HSE06@PBE predicts that a two-dimensional crystal of Ga6Te2SeS3 (remark: doubtful) has a CBM depth below vacuum of 4.0 eV.

PBE+D3(BJ) gives a two-dimensional crystal of BiSbTe3 (R3m, rhombohedral) (1-layer) (remark: doubtful) a CBM depth below vacuum of 4.3 eV.

PBEsol predicts that ordered In0.8Al0.2As(11-20) surface (R3m, rhombohedral) (film 8.5 angstroms in thickness) has a CBM depth below vacuum of 4.0 eV.

PBEsol+D3(BJ) predicts that the (11-20) surface of CdHgSeTe (P3m1) (4.5 Å film) has a CBM depth below vacuum of 3.4 eV.

PBE+D3(BJ) gives InGa2P3(11-20) surface (P3m1, trigonal) (film 7.9 angstroms in thickness) a CBM depth below vacuum of 3.9 eV.

HSE06@PBE predicts that AlInO3(10-10) surface (P63/mmc, hexagonal) (film 11.4 angstroms in thickness) has a CBM depth below vacuum of 3.8 eV.

vdW-DF predicts that a two-dimensional crystal of ZrS2 (P63/mmc, hexagonal) (2 ML) has a CBM depth below vacuum of 5.9 eV.

r2SCAN+D3(BJ) predicts that In2GaP3(100) surface (I-4m2, tetragonal) (film 4.0 angstroms in thickness) has a CBM depth below vacuum of 3.7 eV.